First-principles data

Q: What does BEEF-vdW give for Sn8Si7C in R3m?
A: The energy of formation is 0.34 eV per atom.

Task: estimate the r2SCAN result for Zr2CrMnCo2 in Cmcm (remark: doubtful: it relaxed to a cell whose proportions differ from the given one's by over 8%).
Answer: longitudinal speed of sound in a polycrystal 5.465 km/s, transverse speed of sound in a polycrystal 3.049 km/s and elastic Debye temperature 408.6 K

Task: estimate the HSE06 result for LiFeBr2I2 in C2.
Answer: density 3.343 g/cm³, mean distance to the nearest neighbour 2.455 Å, lattice constant a 9.132 Å, lattice constant b 11.21 Å, lattice constant c 6.394 Å and β of the conventional cell 133.7 °

Task: estimate the LDA result for WAlO4 in C2/m (under biaxial strain of +3% in the (100) plane) (remark: doubtful).
Answer: hole mass (harmonic mean over directions) 4.818 m_e